In the lab, CrPS4 (C2) shows a density of 2.88 g/cm³ (directly measured density). r2SCAN+rVV10 gives CrPS4 (chromium thiophosphate) (space group P-1, #2) a G of 12.4 GPa, a modulus of elasticity of 30.8 GPa, a Poisson coefficient of 0.25, a density of 2.68 g/cm³, a B of 15.1 GPa and a universal elastic anisotropy index of 5.1.

r2SCAN meta-GGA gives Sc6Ga2CO (space group P4/mmm) a G of 86.5 GPa, a modulus of elasticity of 205 GPa, a Poisson coefficient of 0.19, a density of 4.25 g/cm³, a B of 109 GPa and a universal elastic anisotropy index of 0.04.